Calculations on the etch reaction GaF3(s) + Hacac(g) → GaF2(acac)(g) + HF(g) of GaF₃ in its bulk form [R-3c] with RPBE//r²SCAN+rVV10 (remark: only r2SCAN+rVV10 has a lab check's verdict) yield an overall reaction energy per atom removed of 0.41 eV. Calculations on the reaction Hf* + 4 F* + 3 HI(g) → Hf vacancy + HfFI3(g) + 3 HF(g) at a top Hf atom (originally bonded to 6 F) on (100) surface of HfF₄ (cell area 1.52 nm²) with HSE06-D3(BJ)//r²SCAN+rVV10 (remark: r2SCAN+rVV10 missed its lab check on which materials etch) yield an overall reaction energy per atom removed of 3.88 eV. With rev-vdW-DF2//r²SCAN+rVV10, we obtain for the reaction Y* + 3 F* + 2 Sn(acac)2(g) → Y vacancy + YF(acac)2(g) + 2 SnF(acac)(g) at a top Y atom (originally bonded to 8 F) on (010) surface of YF₃ (cell area 1.66 nm²) (remark: r2SCAN+rVV10 missed its lab check on which materials etch) an overall reaction energy per atom removed of 4.03 eV. Calculations on the reaction Mg* + 2 F* + HI(g) → Mg vacancy + MgFI(g) + HF(g) at a top Mg atom (originally bonded to 5 F) on (110) surface of MgF₂ (cell area 1.58 nm²) with HSE06-D3(BJ)//r²SCAN+rVV10 (remark: r2SCAN+rVV10 missed its lab check on which materials etch) yield an overall reaction energy per atom removed of 5.57 eV. With RPBE//r²SCAN+rVV10, we obtain for the reaction Al* + 3 F* + 2 HI(g) → Al vacancy + AlFI2(g) + 2 HF(g) at a top Al atom (originally bonded to 2 O and 2 F) on amorphous Al₂O₃ surface with an F coverage of 7.2 nm⁻² (cell area 1.11 nm²) (remark: r2SCAN+rVV10 missed its lab check on which materials etch; one patch of a glass that a learned potential made; the surface is metastable, as it has a lower form) an overall reaction energy per atom removed of 2.31 eV. Calculations on the reaction Sc* + 3 F* + SiCl4(g) → Sc vacancy + ScF2Cl(g) + SiFCl3(g) at a top Sc atom (originally bonded to 5 F) on five-coordinate site of ScF₃(100) (cell area 1.62 nm²) with rev-vdW-DF2//r²SCAN+rVV10 (remark: r2SCAN+rVV10 missed its lab check on which materials etch; the vacancy's form may be peculiar to r2SCAN+rVV10) yield an overall reaction energy per atom removed of 4.72 eV. With r²SCAN+rVV10, we obtain for the reaction Hf* + 4 F* + HNMe2(g) → Hf vacancy + HfF3(NMe2)(g) + HF(g) at a top Hf atom (originally bonded to 5 F and 1 O) on amorphous HfO2 with 6.7 F per nm² (1.19 nm² cell) (remark: this method missed its lab check on which materials etch; one patch of a glass that a learned potential made; the surface is metastable, as it has a lower form) an overall reaction energy per atom removed of 5.41 eV. Calculations on the etch reaction HfF4(s) + TMEDA(g) → HfF4(TMEDA)(g) (TMEDA = tetramethylethylenediamine) of bulk HfF4 [C2/c] with HSE06-D3(BJ)//r²SCAN+rVV10 (remark: only r2SCAN+rVV10 has a lab check's verdict) yield an overall reaction energy per atom removed of 0.46 eV.